First-principles data

Formula  System  Functional  Electronic energy of the octet relative to the sextet [eV]
gaseous Cr(PF3)⁻  sextet, anion of: (trifluorophosphine)chromium  r2SCAN-D4//ωB97X-D3(BJ)  0.21